an Ru cluster (n = 4) deposited on α-cristobalite SiO2(101) with 4.9 Q³ (single) silanols per nm² (lowest form found, unreacted with the surface) was studied in r2SCAN+rVV10 (remark: this method missed its lab check; may include a change of the surface itself; rests on an intact structure that is metastable against reacting with the surface), where its Eb = [n E_adatom/slab − E_cluster/slab − (n − 1) E_slab]/n equals 2.32 eV and its energy to remove one atom from the cluster as an isolated adatom equals 3.38 eV.
2-atom bismuth cluster on the (111) surface of silicon, each top Si atom capped by one H (lowest form found, unreacted with the surface) was studied in rev-vdW-DF2 (remark: the same calculation in r2SCAN+rVV10 missed its lab check; rests on an intact structure that is metastable against reacting with the surface), where its Eb = [n E_adatom/slab − E_cluster/slab − (n − 1) E_slab]/n equals 1.40 eV and its energy to remove one atom from the cluster as an isolated adatom equals 2.80 eV.
nickel cluster (n = 3) on a bare WC(0001) substrate with an tungsten-terminated surface (lowest form found, unreacted with the surface) was studied in RPBE (remark: the same calculation in r2SCAN+rVV10 missed its lab check), where its Eb = [n E_adatom/slab − E_cluster/slab − (n − 1) E_slab]/n equals 0.12 eV, its energy to remove one atom from the cluster as an isolated adatom equals 0.28 eV, its energy per atom relative to the bulk metal equals -0.09 eV and its binding energy per atom relative to free atoms (positive = bound) equals 4.23 eV.
a 2-atom Cu cluster on TiN(111) capped by 1 ML O occupying the N sites of the following layer (lowest form found, unreacted with the surface) was studied in r2SCAN+rVV10 (remark: this method missed its lab check; an idealized termination), where its Eb = [n E_adatom/slab − E_cluster/slab − (n − 1) E_slab]/n equals 0.01 eV, its energy to remove one atom from the cluster as an isolated adatom equals 0.02 eV, its energy per atom relative to the bulk metal equals 2.13 eV and its binding energy per atom relative to free atoms (positive = bound) equals 2.01 eV.
a 4-atom Ta cluster on hydroxylated α-Al2O3(0001), with 15.3 bridging OH per nm² (lowest form found, unreacted with the surface) was studied in HSE06+D3(BJ)//r2SCAN+rVV10 (remark: the same calculation in r2SCAN+rVV10 missed its lab check; rests on an intact structure that is metastable against reacting with the surface), where its Eb = [n E_adatom/slab − E_cluster/slab − (n − 1) E_slab]/n equals 2.88 eV, its binding energy per atom relative to free atoms (positive = bound) equals 4.45 eV and its ΔE of fission into supported clusters of size 2 and 2 equals 5.72 eV.
Within rev-vdW-DF2, Ti_6 cluster on 1L-MoS2 (lowest form found, unreacted with the surface) (remark: the same calculation in r2SCAN+rVV10 missed its lab check; rests on an intact structure that is metastable against reacting with the surface) is found to have an Eb = [n E_adatom/slab − E_cluster/slab − (n − 1) E_slab]/n of 1.36 eV, an energy to remove one atom from the cluster as an isolated adatom of 1.45 eV, an energy per atom relative to the bulk metal of 1.31 eV, a binding energy per atom relative to free atoms (positive = bound) of 4.08 eV, a ΔE of fission into supported clusters of size 4 and 2 of 1.95 eV and a ΔE of fission into supported clusters of size 3 and 3 of -0.10 eV.
Within DFT-PBEsol, Ti6 cluster adsorbed on the bare (100) surface of distorted cubic TaN (lowest form found, unreacted with the surface) (remark: the same calculation in r2SCAN+rVV10 missed its lab check; a larger cell may hold a lower, longer shape; rests on an intact structure that is metastable against reacting with the surface; a soft, vacancy-free slab, unlike the real crystal) is found to have an Eb = [n E_adatom/slab − E_cluster/slab − (n − 1) E_slab]/n of 1.23 eV, an energy to remove one atom from the cluster as an isolated adatom of 1.81 eV, an energy per atom relative to the bulk metal of 0.33 eV, a binding energy per atom relative to free atoms (positive = bound) of 5.49 eV, a ΔE of fission into supported clusters of size 4 and 2 of 1.60 eV and a ΔE of fission into supported clusters of size 3 and 3 of 2.63 eV.
Ti(0001)-supported Sn4 cluster (lowest form found, unreacted with the surface) was studied in DFT-PBEsol (remark: the same calculation in r2SCAN+rVV10 missed its lab check; the program warned about an electronic state; the slab's magnetism may be an artefact), where its Eb = [n E_adatom/slab − E_cluster/slab − (n − 1) E_slab]/n equals 0.14 eV, its energy to remove one atom from the cluster as an isolated adatom equals 0.14 eV, its binding energy per atom relative to free atoms (positive = bound) equals 4.70 eV and its ΔE of fission into supported clusters of size 2 and 2 equals 0.23 eV.
Within DFT-PBEsol, a 3-atom Bi cluster on graphene (lowest form found, unreacted with the surface) (remark: the same calculation in r2SCAN+rVV10 missed its lab check) is found to have an Eb = [n E_adatom/slab − E_cluster/slab − (n − 1) E_slab]/n of 1.85 eV, an energy to remove one atom from the cluster as an isolated adatom of 2.47 eV and a binding energy per atom relative to free atoms (positive = bound) of 1.89 eV.
Within DFT-PBEsol, the Bi_4 cluster on Ru(0001) with a 1/4 ML (2×2) O overlayer in hcp hollow sites (lowest form found, unreacted with the surface) (remark: the same calculation in r2SCAN+rVV10 missed its lab check; a larger cell may hold a lower, longer shape) is found to have an Eb = [n E_adatom/slab − E_cluster/slab − (n − 1) E_slab]/n of -0.20 eV, an energy to remove one atom from the cluster as an isolated adatom of -0.73 eV, a binding energy per atom relative to free atoms (positive = bound) of 3.86 eV and a ΔE of fission into supported clusters of size 2 and 2 of -0.41 eV.
Within r2SCAN+rVV10, Au_5/GaAs(110) (clean surface) (lowest form found, unreacted with the surface) (remark: this method missed its lab check; may include a change of the surface itself; a larger cell may hold a lower, longer shape; the flat form isn't level) is found to have an Eb = [n E_adatom/slab − E_cluster/slab − (n − 1) E_slab]/n of 0.58 eV, an energy to remove one atom from the cluster as an isolated adatom of 0.53 eV, an energy per atom relative to the bulk metal of 0.77 eV, a binding energy per atom relative to free atoms (positive = bound) of 3.05 eV and a ΔE of fission into supported clusters of size 3 and 2 of 0.20 eV.
Within HSE06+D3(BJ)//r2SCAN+rVV10, Au_2 cluster on 1L-WSe2 (lowest form found, unreacted with the surface) (remark: the same calculation in r2SCAN+rVV10 missed its lab check) is found to have an Eb = [n E_adatom/slab − E_cluster/slab − (n − 1) E_slab]/n of 0.88 eV, an energy to remove one atom from the cluster as an isolated adatom of 1.77 eV and a binding energy per atom relative to free atoms (positive = bound) of 1.83 eV.
Within RPBE, Ir(111)-supported Rh5 cluster (lowest form found, unreacted with the surface) (remark: the same calculation in r2SCAN+rVV10 missed its lab check; its magnetic state differs between methods) is found to have an Eb = [n E_adatom/slab − E_cluster/slab − (n − 1) E_slab]/n of 0.44 eV, an energy per atom relative to the bulk metal of 0.57 eV, a binding energy per atom relative to free atoms (positive = bound) of 4.42 eV and a ΔE of fission into supported clusters of size 3 and 2 of 0.88 eV.
a 5-atom Ta cluster on Cu(100) (lowest form found, unreacted with the surface) was studied in DFT-PBEsol (remark: the same calculation in r2SCAN+rVV10 missed its lab check), where its Eb = [n E_adatom/slab − E_cluster/slab − (n − 1) E_slab]/n equals 1.92 eV, its energy to remove one atom from the cluster as an isolated adatom equals 2.11 eV, its energy per atom relative to the bulk metal equals 1.75 eV, its binding energy per atom relative to free atoms (positive = bound) equals 7.18 eV and its ΔE of fission into supported clusters of size 3 and 2 equals 2.73 eV.
Within r2SCAN+rVV10, a 4-atom Ta cluster on the bare m-HfO2(-111) surface (lowest form found, unreacted with the surface) (remark: this method missed its lab check; rests on an intact structure that is metastable against reacting with the surface) is found to have an Eb = [n E_adatom/slab − E_cluster/slab − (n − 1) E_slab]/n of 2.20 eV, an energy to remove one atom from the cluster as an isolated adatom of 2.79 eV and a ΔE of fission into supported clusters of size 2 and 2 of 3.73 eV.
Within HSE06+D3(BJ)//r2SCAN+rVV10, a 6-atom Rh cluster on bare GaN(10-10) (lowest form found, unreacted with the surface) (remark: the same calculation in r2SCAN+rVV10 missed its lab check; a larger cell may hold a lower, longer shape; the flat form isn't level) is found to have an Eb = [n E_adatom/slab − E_cluster/slab − (n − 1) E_slab]/n of 0.87 eV, a binding energy per atom relative to free atoms (positive = bound) of 3.72 eV and a ΔE of fission into supported clusters of size 4 and 2 of 1.45 eV.